CH2CNHCH(ads) → CH2CNHC(ads) + H(ads) on CoSi(100) with mixed Co/Si termination was studied in r2SCAN+rVV10//rev-vdW-DF2 (remark: not checked against measurements; the slab's lower magnetic state isn't used), where its reaction energy for separately adsorbed reactants and products equals 0.63 eV.
The etch step *AlCl + *OH + HF(g) + HF(g) → *AlCl-F + HF(g) + H2O(g) (HF turning OH into H2O, with a second HF as the proton's relay) on chlorinated α-Al2O3(0001) (terminal Cl: 5.1 nm⁻², bridging OH: 5.1 nm⁻²) (lateral cell size: 1.37 nm²) was studied in r2SCAN+rVV10 (remark: not checked against measurements; the product is barely a minimum), where its reaction energy from separated reactants to adsorbed products equals 0.31 eV.
Within r2SCAN+rVV10//rev-vdW-DF2, the dissociation of SiCl3I* into SiCl3* and I* on the Si-terminated TiSi(210) surface (lattice parameters b < c < a) (remark: not checked against measurements) is found to have a reaction energy for separately adsorbed reactants and products of -1.61 eV.
The reaction SiH2I2 → SiHI2* + H* at a full inhibitor layer of butanethiol (bound by BuSH → C4H9S* + ½ H2; 6.1 per nm²) on Cu(111) (clean surface) (1.48 nm² periodic slab model) was studied in r2SCAN+rVV10 (remark: not checked against measurements; other bonds change too; the inhibitors move aside, over an unknown barrier), where its energy change of reaction from isolated reactants to adsorbed products equals 1.63 eV.